formula, symmetry, theory, result
Cs2Mn3S4, Ibam, r2SCAN+rVV10, largest sphere-integrated spin magnetic moment 4.10 μ_B
monoclinic RbNiRhS₃, #11, r²SCAN, formation enthalpy -0.76 eV per atom
cubic BaSr₃Cu, #221, r²SCAN, average QTAIM atomic volume of Ba 56.6 Å^3; average QTAIM atomic volume of Sr 41.1 Å^3; average QTAIM atomic volume of Cu 59.9 Å^3
CH14CoN11O7, I41md, r2SCAN+rVV10, shortest O–H bond length 0.97 angstrom; shortest N–H bond length 1.02 angstrom; shortest O–N bond length 1.23 angstrom; shortest N–N distance 1.32 angstrom; shortest C–N bond length 1.33 angstrom; shortest Co–N bond length 1.92 angstrom